bixbyite In$_{2}$O$_{3}$ (space group #206), Be$_{\mathrm{In}}$ center, charge +1, spin 1, on the In site with 6 O at a mean 2.19 Å, about C1 symmetry, nucleus: In with 6 O at 2.14 to 2.32 Å, 2.14 Å from the atom with the most spin; DD-PBE0 on HSE06 geometries (remark: a lower, rearranged state exists; the isotropic part lacks core polarization); isotropic ¹¹⁵In hyperfine coupling a: -62.5 MHz; axial ¹¹⁵In hyperfine coupling b (A∥ = a + 2b): -1.38 MHz